Computed values

DFT-HSE06 run on Rb2NaMnF6 (No. 139) (remark: without scattering by spins) finished: lattice thermal conductivity along the a axis at 300 K from the Boltzmann transport equation with HSE06 = 1.35 W/m·K, phononic thermal conductivity κph parallel to the crystallographic b axis at 300 K from the BTE at the HSE06 level = 1.35 W/m·K, HSE06 κph(300 K) along the crystallographic c axis from the Peierls–Boltzmann equation = 1.48 W/m·K, average isotopically pure lattice thermal conductivity at 300 K (BTE, HSE06) = 1.40 W/m·K, κph at 300 K along the most thermally conductive direction, from the BTE at the HSE06 level = 1.48 W/m·K